- Mg4SnTe2Se3 (Cm): vdW-DF2 mean electron effective mass 1.05 m_e
- RbYTlInI6 (R3): PBEsol (remark: doubtful) mean electron effective mass 1.83 m_e
- W3Mo2S5Se5 (Cm): rVV10 (remark: doubtful) mean electron effective mass 0.66 m_e
- Bi3Sb5O14 (P1): PBEsol+D3 mean electron effective mass 1.16 m_e
- BrI (Cmcm): TASK mean electron effective mass 0.78 m_e
- copper zinc silicon selenide (P1): PBEsol (remark: doubtful: the gap is so narrow that the bands may be inverted) mean electron effective mass 0.07 m_e
- Zn5SeTe4 (I-4m2): r2SCAN mean electron effective mass 0.12 m_e
- LuScC3N6 (R3): PBEsol (remark: doubtful) mean electron effective mass 1.68 m_e
- CaV2O5 (Cmcm): r2SCAN mean electron effective mass 3.34 m_e
- CsRb3Au4O4 (Imm2): r2SCAN mean electron effective mass 0.37 m_e
- K2HfH2F4 (Amm2): rSCAN mean electron effective mass 0.95 m_e
- InGa2Al3P6 (R3): r2SCAN mean electron effective mass 0.31 m_e
- lithium hexafluoroplumbate (P-31m): LDA mean electron effective mass 0.83 m_e
- MgCd3STe3 (R3m): LDA mean electron effective mass 0.08 m_e
- Ga6Te4SeS (Cm), nanosheet, 2 layers: HSE06+D3(BJ) mean electron effective mass 0.31 m_e
- Sr4CaTe5 (I4/mmm): r2SCAN+D4 (remark: doubtful) mean electron effective mass 0.36 m_e